crystal  symmetry  method  result
TlUCl6  C2/m  r²SCAN+U  sizes of spin moments (with spin-orbit coupling, U) 1.02 μB
GdK₃Te₂O₉  P6₃/mmc  DFT-r2SCAN  sizes of spin moments (with spin-orbit coupling, Gd) 6.82 μB; net spin moment (with spin-orbit coupling) 6.97 μB per formula unit
La5Co2Te2  Cmcm  r²SCAN+rVV10  sizes of spin moments (with spin-orbit coupling, Co) 1.57 μB
CmTiO₃  Pnma  r²SCAN+U  sizes of spin moments (with spin-orbit coupling, Cm) 6.17 μB; sizes of spin moments (with spin-orbit coupling, Ti) 0.65 μB; net spin moment (with spin-orbit coupling) 5.83 μB per formula unit
SnRhFeHf  F-43m  DFT-r2SCAN  sizes of spin moments (with spin-orbit coupling, Fe) 2.09 μB
SnNiAg₂F₈  P2/m  r²SCAN+U  sizes of spin moments (with spin-orbit coupling, Ni) 1.71 μB
AlCu₂Ac₃O₉  P-3m1  DFT-r2SCAN  sizes of spin moments (with spin-orbit coupling, Cu) 0.80 μB
PtRhCo₂  I4/mmm  DFT-r2SCAN  sizes of spin moments (with spin-orbit coupling, Co) 2.25 μB; sizes of spin moments (with spin-orbit coupling, Rh) 0.88 μB; sizes of spin moments (with spin-orbit coupling, Pt) 0.43 μB; net spin moment (with spin-orbit coupling) 5.58 μB per formula unit